First-principles data

compound & system & theory & remark & result & measured \\
\hline
4H-SiC & Na in an interstitial position & HSE & - & distance from the Na atom to its nearest neighbour, C (charge +1) 2.09 Å & - \\
dissociative ionization of gas-phase SiCl$_{2}$(NH$_{2}$) by electron impact to give SiCl(NH$_{2}$)⁺ + Cl + 2e⁻ & - & r2SCAN-D4//ωB97X-D3(BJ) & not checked against measurements & thermochemical threshold energy at 0 K 11.71 eV & - \\
amorphous In-Ga-Zn oxide (In:Ga:Zn = 4:2:3) & O atom (bonded to 1 In and 3 Zn; 3.19 Å from the defect) at an O vacancy holding two H (charge +2; as one H on metal and a hydroxyl; the missing O was bonded to 2 In and 2 Ga; nearest metals Ga at 1.8 Å, Ga at 2.2 Å, In at 2.4 Å, In at 2.5 Å and Zn at 3.5 Å) & r²SCAN & such values missed their lab check; a learned potential made the glass & quadrupole coupling C_Q of ¹⁷O -2.06 MHz; field-gradient asymmetry η 0.85 & - \\
dissociation of adsorbed Al(N(CH$_{3}$)$_{2}$)Cl$_{2}$ into adsorbed Al(N(CH$_{3}$)$_{2}$)Cl and Cl on Al/Ir-terminated IrAl(110) & - & RPBE//rev-vdW-DF2 & - & activation barrier from the adsorbed reactant 0.26 eV; energy of the transition state relative to the gas-phase reactant -0.93 eV & - \\
cleavage of the Si–O bond of Si(OH)$_{3}$-OH by HF in the presence of H$_{3}$O⁺ in water & 3 additional explicit water molecules, 1 M preassociated etchant, associative pathway & r2SCAN-D4/SMD//B3LYP-D4 & this method missed its lab check & Gibbs energy of the reactant complex relative to the separated reactants (25 °C) 20.5 kJ/mol; Gibbs energy of the first transition state relative to the separated reactants (Si-F forms and 3 H transfers, 25 °C) 53.4 kJ/mol; Gibbs energy of the intermediate relative to the separated reactants (adduct, 25 °C) 16.7 kJ/mol; Gibbs energy of the second transition state relative to the separated reactants (Si-O breaks, 25 °C) 25.4 kJ/mol; Gibbs energy of the product complex relative to the separated reactants (25 °C) -4.2 kJ/mol & - \\
O on an outer site of N in free-standing monolayer WSi2N4 & - & r2SCAN+rVV10 + spin-orbit coupling & one charge is never the lowest in HSE06 (negative U); such values missed their lab check & transition level above valence band (+1/0) 1.73 eV; transition level below conduction band (+1/0) 0.49 eV; transition level relative to the vacuum level (+1/0) -3.48 eV; transition level above valence band (0/-1) 1.66 eV; transition level below conduction band (0/-1) 0.57 eV; transition level relative to the vacuum level (0/-1) -3.56 eV & - \\
diamond-cubic Ge & Sb on a lattice site & DD-RSH-CAM + a hydrogenic model with r2SCAN's band mass & an unsure finite-size correction; spin-orbit coupling matters here, and is left out; too shallow, from the light mass at Γ; this method missed its lab check & transition level above valence band (+1/0) 0.71 eV; transition level below conduction band (+1/0) 0.00 eV & Ge (Fd-3m): defect level below the conduction band = 0.01 eV (for Sb, 298 K, donor), defect level below the conduction band = 9.7 meV (for Sb, donor ionization energy) \\
low-density a-InGaZnO$_{4}$ model with ρ = 4.75 g·cm⁻³ & Ga atom (bonded to 4 O; 3.26 Å from the defect) at an O vacancy holding one H (charge +1; as H on metal; the missing O was bonded to 2 In and 1 Ga; nearest metals Ga at 1.9 Å, In at 2.4 Å, In at 2.9 Å, Zn at 3.3 Å and Zn at 4.0 Å) & r²SCAN & not checked against measurements; a learned potential made the glass; without the cell's charged background, about 0.2 eV higher per unit of positive charge; with the core hole its sign may differ & initial-state Ga 1s binding-energy shift (relative to its element's mean in the defect-free film) 0.40 eV; initial-state Ga 1s binding-energy shift (relative to the same atom without the defect) 0.03 eV & - \\
Si substituting for Al at the coincidence interface of Al3Sc(111) with two sheets of graphene & most stable site, one solute atom per 0.87 nm², matched at 3:16 surface cells, rotated by 30°, graphene strained by 1.8% and 1.8% & r2SCAN+rVV10 & an idealized interface, with no sites tried inside the graphene & shortest Si-Sc distance from the solute 2.81 Å; shortest Si-Al distance from the solute 2.82 Å; Bader charge of the Si solute -1.44 e; Voronoi volume of the Si solute 20.7 Å³ & - \\
otherwise hydrogen-terminated Si(110) surface & reaction H2S(g) → SH* + H* (dissociative adsorption) at two bonded surface atoms (bare Si and bare Si), 1.25 nm² slab cell & transition-state theory on HSE06-D3(BJ)//r2SCAN+rVV10 with a CCSD(T) cluster correction & r2SCAN+rVV10 missed its lab check on barriers & log10 of the rate constant of crossing the barrier in s⁻¹ (from the adsorbed state, 1000 °C) 11.8 & - \\
amorphous Si$_{3}$N$_{4}$ with 4.3 NH$_{2}$ and 4.3 NH per 100 Å² of surface & reaction N-H* + MoCl5 → N-MoCl4* + HCl at a full inhibitor layer of benzotriazole (bound by benzotriazole + NH2* → C6H4N3* + NH3; 3.4 per nm²), 1.16 nm² periodic slab, gas held at 10 Pa & transition-state theory on optB88-vdW//r2SCAN+rVV10 & not checked against measurements; a higher saddle may lie on the way; an unconfirmed saddle; its edge-sharing tetrahedra may be unusually reactive; one patch of a glass that a learned potential made; other bonds change too; the by-product is still bonded; the slab has a lower form; with estimated vibrations & log10 of the net rate per site in s⁻¹, ignoring competing reactions (250 °C) -18.6; log10 of the net rate per site in s⁻¹, ignoring competing reactions (400 °C) -14.9; log10 of the net rate per site in s⁻¹, ignoring competing reactions (550 °C) -12.6 & - \\
gaseous HfF4(C2H4) & name: (ethylene)tetrafluorohafnium & ωB97M-V//ωB97X-D3(BJ) & - & C 2p share of the orbital emptied by vertical ionization 83 %; F 2p share of the orbital emptied by vertical ionization 12 %; share of the orbital emptied by vertical ionization that lies outside the free atoms' occupied shells 4 %; root-mean-square radius of the orbital emptied by vertical ionization 1.6 Å & - \\
an isolated pair of neutral Ag and Te atoms & lowest electronic state found, relative to the separate atoms & scalar-relativistic ωB97M-V & not checked against measurements & interaction energy (0.35 Å apart) 9130.2 eV; interaction energy (0.4 Å apart) 6332.6 eV; interaction energy (0.45 Å apart) 4595.6 eV; interaction energy (0.5 Å apart) 3421.6 eV; interaction energy (0.6 Å apart) 1945.9 eV; interaction energy (0.7 Å apart) 1125.6 eV & - \\
free pair of neutral arsenic and tin atoms & lowest electronic state found, relative to the separated-atom limit & scalar-relativistic ωB97M-V & not checked against measurements & interaction energy (2.2 Å apart) -2.057 eV & - \\
low quartz (SiO$_{2}$) & Sn on the Si site adjacent to a native O interstitial, charge +2, spin 1, about C1 symmetry, nucleus: O with 1 Si at 1.62 Å and 1 Sn at 1.94 Å, 2.61 Å from the atom with the most spin & HSE & - & net p spin on the atom (in its PAW sphere) 0.019 electrons & - \\
hydroxylated α-Al2O3(0001), with 15.3 bridging OH per nm² & reaction O-H* + Mo(NtBu)2(NMe2)2 → O-Mo(NtBu)2(NMe2)* + HNMe2 (first ligand exchange), 1.37 nm² cell & RPBE//r2SCAN+rVV10 & not checked against measurements; includes a rearrangement after desorption; other bonds change too & desorption energy of the gaseous product -1.71 eV & - \\
•C≡Si3 defect near the interface of SiO$_{2}$ on polar-face 4H-SiC in model 4 & in the 4H-SiC, 1.0 Å away from interface 2 with SiO$_{2}$, C face (000$\bar{1}$) & TASK & one site in one model; shallow levels aren't counted & stable charge with the Fermi level at the VBM of 4H-SiC 0.00 e; stable charge with the Fermi level at the CBM of 4H-SiC -1 e & - \\
binding of HF to [ReO$_{2}$F$_{3}$(HF)] in water to give [ReOF$_{5}$(H$_{2}$O)] & - & PBE0-D3(BJ)/SMD//B3LYP-D4 with no outer waters & not checked against measurements, and ωB97M-V/SMD's mean absolute error on binding constants is 8.1 log units & log10 of the equilibrium constant at 25 °C -15.1 & - \\
the reactant complex of the gas-phase ligand exchange TaBr5 + SiH3N(CH3)2 → Ta(N(CH3)2)Br4 + SiH3Br & singlet & PBE0-D3(BJ)//ωB97X-D3(BJ) & not checked against measurements & enthalpy at 298 K relative to the separated reactants -68.8 kJ/mol & - \\
detachment of acac from BH$_{2}$ in BH$_{2}$OC(CH$_{3}$)(CHC(CH$_{3}$)(O))* on Mo(111), with both fragments remaining adsorbed & acac: acetylacetonate & harmonic transition-state theory on rev-vdW-DF2 & this method missed its lab check on barriers & log10 of the forward rate constant in s⁻¹ (200 °C) 9.8; log10 of the forward rate constant in s⁻¹ (300 °C) 10.3; log10 of the forward rate constant in s⁻¹ (400 °C) 10.7; log10 of the backward rate constant in s⁻¹ (300 °C, per site at unit coverages) 3.3; log10 of the reaction probability per collision from the gas (300 °C) 0.0 & - \\
gas-phase dissociation InBr3(NHMe2)⁺ (in loosely held pieces) → InBr3⁺ + HNMe2 & - & ωB97M-V//ωB97X-D3(BJ) & not checked against measurements & dissociation energy at 0 K 2.52 eV & - \\
the gas-phase dissociation nPrOH → CH3CH2CHOH + H & parent molecule: 1-propanol & CCSD(T)//ωB97X-D3(BJ) & not checked against measurements & bond dissociation energy at 0 K 4.04 eV & - \\
TaCl$_{5}$ on Si$_{0.5}$Ge$_{0.5}$(100) with Si–OH and Ge–H on every dimer, arranged on alternate sides of the row & adsorbed without dissociation, 0.82/nm² & r2SCAN+rVV10 & not checked against measurements; one random arrangement of the alloy & adsorption energy (negative if bound) -1.37 eV & - \\
free pair of neutral hydrogen and rubidium atoms & spin treatment: unrestricted, state: lowest found & scalar-relativistic ωB97M-V & unlike r2SCAN's & net number of unpaired spins (0.7 Å apart) 0.00 & - \\
atomic O adsorbed on bare rutile SnO2(110) & coverage 0.78 per nm² & r2SCAN+rVV10 & - & shortest bond from adsorbate O to surface Sn 2.10 Å; shortest bond from adsorbate O to surface O 1.47 Å & - \\
gaseous CClBrI2⁻ & doublet, anion of: bromochlorodiiodomethane & ωB97X-D3(BJ) & - & Hirshfeld spin population on the Cl atom 0.06; Hirshfeld spin population on the Br atom 0.06; lowest Hirshfeld spin population on one I atom 0.08; highest Hirshfeld spin population on one I atom 0.43 & - \\
OH(ads) on CoAl(110) with Al/Co termination & - & RPBE//rev-vdW-DF2 & the same calculation in rev-vdW-DF2 missed its lab check & formation energy (against H2O(g) and H2(g)) -0.30 eV & - \\
wurtzite Al$_{0.67}$Sc$_{0.33}$N containing 16.7 at.% gallium relative to total cations & (0001) film, -2% biaxial strain, one Al$_{24}$Sc$_{16}$Ga$_{8}$N$_{48}$ SQS, single-domain & GGA-PBEsol & the same calculation in r2SCAN+rVV10 missed its lab check & piezoelectric constant d33,f of a clamped film (along its normal) 6.61 pm/V & - \\
clean Cu(100) & ordered monolayer of the thiol C11H24OS (R-SH → RS* + ½ H2, R = 11-hydroxyundecyl), coverage 4.51 molecules nm⁻², 2 per surface cell & rev-vdW-DF2 & not checked against measurements & work function of the uncoated surface 4.81 eV & - \\
wurtzite GaN containing 33.3 at.% dysprosium relative to total cations & cell and ions relaxed to zero stress, one Ga$_{32}$Dy$_{16}$N$_{48}$ SQS cell, single ferroelectric domain & HSE & not checked against measurements & piezoelectric constant e33 1.67 C/m²; piezoelectric constant e31 -0.61 C/m²; piezoelectric constant e15 -0.32 C/m²; piezoelectric constant e31,f of a clamped film -1.48 C/m² & - \\
interstitial vanadium inside the layer in free-standing monolayer 2H-MoS2 & - & rev-vdW-DF2 & the same atoms are lower as another defect; not checked against measurements & binding energy of the free neutral atom to the sheet (positive if bound) 2.04 eV & - \\
product complex of the gas-phase ligand exchange Ir(MeCp)(cod) + Al(CH3)3 → Ir(CH3)(cod) + Al(MeCp)(CH3)2 & singlet; cod: 1,5-cyclooctadiene & ωB97M-V//ωB97X-D3(BJ) & not checked against measurements & enthalpy at 298 K relative to the separated reactants 18.3 kJ/mol & - \\